Simulation summary

Crystal & Symmetry & System & experiment & Theory & Remark & Result \\
\hline
CrLi₂O₃ (010) & Cc, No. 9 & 12.7 Å film & - & LDA & - & theoretical band gap 0.00 eV \\
AgInTe₂ & R3m, No. 160 & - & - & PBE & - & density of states within about 0.2 eV of the Fermi level 0.193 states/eV per atom; mean Fermi velocity 3.090 10⁵ m/s \\
Fe2Ni & P-3m1 & (10-11) surface, 5.9 Å film & - & EAM (force field) & - & surface energy 1.56 J/m² \\
SiGe & Iba2 & (100) surface, 10.2 Å film, hydrogen-capped & - & rev-vdW-DF2 & - & ionization energy 4.27 eV \\
As₂GeK₂ & C2/c, No. 15 & Sn at the As position, 1 in 12 & - & LDA & doubtful: it includes the strain energy of another functional's geometry & substitution energy 1.21 eV \\
cubic H₂Ti (110) & - & 6.2 Å film & - & RPBE & - & work function 2.49 eV \\
Al₃As₂In₃N₄ & P3m1, No. 156 & neutral Al vacancy (site 3 of 3), 36-atom cell & - & PBEsol & - & density of states within about 0.4 eV of the Fermi level 0.113 states/eV per atom \\
NaMoO2 & R-3m & - & a = 2.92, c = 17.12 Å (α-NaFeO2 type) & r2SCAN & - & lattice constant a 2.836 Å; lattice constant c 17.69 Å; density 6.100 g/cm³; mean distance to the nearest neighbour 2.167 Å; shortest distance between two atoms 2.130 Å \\
SnGeC2 & P21/m & - & - & rev-vdW-DF2 & - & density of states within about 0.4 eV of the Fermi level 0.075 states/eV per atom \\
GeMgO₄Sn₂ & Pm, No. 6 & 2D form, 2 layers & - & PBEsol0 & - & theoretical smallest direct gap 3.228 eV \\
Al₂CoCu (100) & Pmn2₁, No. 31 & 8.3 Å film & - & PBEsol & - & mean distance to the nearest neighbour 2.419 Å; distance between the film's outermost nuclei 6.825 Å; shortest distance between two atoms 2.347 Å \\
Heusler FeCo2In & Fm-3m & (110) surface, 6.2 Å film & - & PBEsol & - & work function 4.63 eV \\
Cu3Au-type Ag₃Au & - & - & - & PET-OMAD-S (machine-learned potential) & - & formation energy -0.04 eV per atom \\
cubic AlCs₃F₆ (110) & - & 6.5 Å film & - & r2SCAN & - & electron affinity 0.83 eV \\
PTe₂Ti₂ & R3̄m, No. 166 & - & - & r2SCAN+rVV10 & doubtful: it includes the strain energy of another functional's geometry & formation energy -1.04 eV per atom \\
MgO₅Se₂ & Pbcn, No. 60 & neutral Mg vacancy, 32-atom cell & - & PBE & - & theoretical widest gap near the Fermi level 1.637 eV; theoretical gap between filled and empty levels 1.637 eV \\
NW & P6₃/mmc, No. 194 & Sn at the W position (site 1 of 2), 1 in 16 & - & r2SCAN+rVV10 & doubtful: it includes the strain energy of another functional's geometry & substitution energy 3.87 eV \\
In₃Ni₂ & P3̄m1, No. 164 & neutral In vacancy (6-fold site), 30-atom cell, In-rich & - & r2SCAN & doubtful & formation energy 2.01 eV \\
GeIrRhZn & F4̄3m, No. 216 & - & - & PET-OMat-S (machine-learned potential) & - & shear modulus (Hill average) 45.70 GPa; Young's modulus (Hill average) 127.0 GPa; elastic constant C11 233.5 GPa; elastic constant C12 171.0 GPa; elastic constant C44 58.98 GPa; Poisson's ratio (Hill average) 0.390 \\
IIn (010) & Cmcm, No. 63 & 18.7 Å film & - & PBEsol & - & theoretical smallest direct gap 1.250 eV \\
Ta6Mo & C2/m & - & - & r2SCAN & - & theoretical band gap 0.00 eV \\
RuNiGe2 & P21/m & (001) surface, 12.6 Å film & - & PBEsol & - & mean distance to the nearest neighbour 2.372 Å; distance between the film's outermost nuclei 11.64 Å; shortest distance between two atoms 2.326 Å \\
ordered Ge₀.₅Si₀.₅C (112̄0) & R3m, No. 160 & 4.7 Å film, hydrogen-capped & - & PBEsol & - & distance between the film's outermost nuclei other than H 3.200 Å; shortest distance between two atoms other than H 1.870 Å \\
hexagonal close-packed Re (101̄0) & - & 11.9 Å film & - & PBEsol & - & density of states within about 0.2 eV of the Fermi level 0.845 states/eV per atom \\